Crystal & Symmetry & System & Method & Remark & Result \\
\hline
aqueous cleavage of the Si-O bond of Si(OH)2-O in the ring Si(OH)2O(SiH2O)3 (a cluster model of SiO2) by two HF & - & associative route in 1 M pre-associated etchant with 3 extra explicit solvent waters & ωB97M-V/C-PCM//B3LYP-D4 & this method missed its lab check; the change with temperature is unreliable & per-bond log10 TST rate (rate in s⁻¹) for 1 M preassociated etchant at T = 80 °C 1.8 \\
(100) silicon with a 2×1 dimer reconstruction and every dimer atom singly Br-terminated & - & etch step (*Si)2(*SiBr)SiBr + H2O(g) → (*Si)2SiBr(OH) + *SiHBr (H2O breaking the Si-Si dimer bond), lateral cell size: 1.18 nm² & transition-state theory on r2SCAN+rVV10 & this method missed its lab check on barriers & log10 k (k in s⁻¹, reaction from the adsorbed state, 25 °C) -17.4; log10 k (k in s⁻¹, reaction from the adsorbed state, 250 °C) -5.0; log10 k (k in s⁻¹, reaction from the adsorbed state, 600 °C) 1.6 \\
α-quartz silica & P3_221 & substitutional C on the Si site complexed with a Na interstitial defect (C_{Si}–Na_{i}), energetically preferred configuration in each charge state & DD-r2SCAN & the pair may not be bound; the supercell may bias an open shell's anisotropy; not checked against measurements & lowest diagonal component of the elastic dipole tensor in its principal axes, for charge state +2 and a Fermi level at the valence band edge (positive if it swells the crystal) -7.4 eV; middle principal elastic dipole moment at charge +2, Fermi level at VBM (sign convention: positive expands the crystal) -3.1 eV; maximum eigenvalue of the elastic dipole tensor Pij for q = +2 and EF = E_VBM (positive = expansive) 7.7 eV \\
clean Cu(110) & - & ordered monolayer of the thiol C4H10S (R-SH → RS* + ½ H2, R = butyl) & rev-vdW-DF2 & not checked against measurements; without the metal adatoms that real thiolates bind; a thicker slab binds a little more weakly; a small difference, which magnifies errors & differential reaction energy per molecule from 3.72 to 4.46 molecules/nm² (negative = favorable) -2.3 eV; differential reaction energy per molecule from 4.46 to 5.58 molecules/nm² (negative = favorable) -1.6 eV \\